Simulation summary

## trigonal Al2PBi (P3m1), (11-20) plane strained biaxially by +2.4%
PBEsol results
volume: 26.5 A^3/atom

## hcp Cu, (10-10) plane strained biaxially by +2.25%
PW91 results
density of states within about 0.2 eV of the Fermi energy: 0.324 states/eV per atom
mean magnitude of the group velocity on the Fermi surface: 9.893 10⁵ m/s